Calculated properties

At the r2SCAN level, Mo at the (11-24)[1-100] symmetric tilt grain boundary in hcp Ru (most stable site, one solute atom per 0.65 nm²) shows a smallest Mo-Ru spacing around the Mo solute of 2.61 Å, a Bader charge of solute Mo of 0.85 e, a Hirshfeld magnetic moment of the Mo solute of 0.00 μB and a V<sub>Vor</sub>(Mo solute) of 15.0 Å3.